DFT (r2SCAN) predicts that Be on the Mg site (Be_Mg) in normal spinel MgAl2O4 has a Bader charge of the Be atom in charge state 0 of 1.78 e.
r²SCAN+rVV10 gives a neutral Be atom on In's site in clean InSb(110) (1.80 nm² cell) a top-layer Be Bader charge of 1.45 e, a Be Bader charge, second atomic layer of 1.45 e, a q_Bader(Be), third atomic layer of 1.46 e, a q_Bader(Be), fourth atomic layer of 1.46 e and a Be Bader charge, sixth atomic layer of 1.46 e.
r²SCAN+rVV10 predicts that Be on Ge's site in alpha-GeSe (Pnma) has a Bader charge of the Be atom in charge state 0 of 1.63 e.